| crystal | symmetry | system | functional | remark | result |
|---|---|---|---|---|---|
| orthorhombic LaInO3 | Pnma | Co on In's site | r²SCAN with HSE06 band edges | - | number of unpaired electrons per defect of charge +3 3; number of unpaired electrons per defect of charge +2 2; number of unpaired electrons per defect of charge +1 1; number of unpaired electrons per defect of charge 0 0.00; number of unpaired electrons per defect of charge -1 3 |
| Fe<sub>0.125</sub>Pb<sub>0.875</sub>S | #225 | substitutionally disordered alloy | HSE06 hybrid DFT | - | calculated band-gap energy 0.93 eV |
| monoclinic ZrO<sub>2</sub> | #14 | interstitial H atom neighboring a Zr vacancy (H<sub>i</sub>–V<sub>Zr</sub>) | r2SCAN meta-GGA | v_Zr can rearrange into a lower defect | pair binding energy (energy released on pairing) for (V<sub>Zr</sub>-H<sub>i</sub>)′′′ from V<sub>Zr</sub>′′′′ + H<sub>i</sub><sup>•</sup> 2.29 eV |
| trigonal SrGaGeH(01-11) surface | #156 | H termination above Ge, from the bulk band edges | HSE06 hybrid DFT | - | EA 3.17 eV |
| tetragonal NbCuGa<sub>2</sub>(001) surface | #123 | half a plane of Ga termination above NbCu | r2SCAN meta-GGA | - | vacuum work function 4.50 eV |
| hexagonal Sc<sub>4</sub>InN<sub>3</sub> | #194 | - | r2SCAN meta-GGA | - | heat of formation -1.78 eV/atom |
| tetragonal Y<sub>2</sub>Ni<sub>2</sub>In(110) surface | #127 | half a plane of In termination above Y | r2SCAN meta-GGA | - | surface relaxation Δz of the outer In atoms (relative to the slab center, outward positive) -0.13 Å |
| orthorhombic LaYO3 | Pnma | Zr on Y's site, in the growth that favours it most | r²SCAN with HSE06 band edges | further charges may be stable | midgap formation energy -1.25 eV |
| wurtz-stannite Li<sub>2</sub>CdSnS<sub>4</sub> | - | Sn vacancy (V<sub>Sn</sub>) | r²SCAN with HSE06 band edges | further charges may be stable | ε(2+/+) − E<sub>v</sub> 1.44 eV; E<sub>c</sub> − ε(2+/+) 1.62 eV; ε(+/0) − E<sub>v</sub> 1.68 eV; E<sub>c</sub> − ε(+/0) 1.39 eV; ε(0/2−) − E<sub>v</sub> 2.44 eV; E<sub>c</sub> − ε(0/2−) 0.63 eV |
| triclinic W<sub>2</sub>O<sub>2</sub>(PO<sub>4</sub>)(P<sub>2</sub>O<sub>7</sub>) | #2 | (001)-oriented surface, O termination above O and WO<sub>2</sub>, from the bulk band edges | r²SCAN+U | - | EA 6.67 eV |
| cubic SnTe<sub>3</sub>O<sub>8</sub> | #206 | N at the O position (N<sub>O</sub>), 16c lattice site at (0.17, 0.17, 0.17) in reduced coordinates | r²SCAN with HSE06 band edges | - | ε(3+/2+) − E<sub>v</sub> 1.53 eV; E<sub>c</sub> − ε(3+/2+) 3.12 eV |
| NiMn4O8 | C2/m | (31-2) surface, ending in O over O and Mn, from the bulk band edges | r²SCAN+U | - | E<sub>vac</sub> − E<sub>VBM</sub> 6.35 eV |